Computed values

- BeGePAs [I212121]: r2SCAN conduction-band effective mass 0.33 m_e
- RbS4Sb2Tl [C2, no. 5]: SG4 conduction-band effective mass 0.64 m_e
- CsI3Rb2 [P-3m1, no. 164]: r2SCAN conduction-band effective mass 0.35 m_e
- BiS6SbY2 [Pm, no. 6]: LDA conduction-band effective mass 0.76 m_e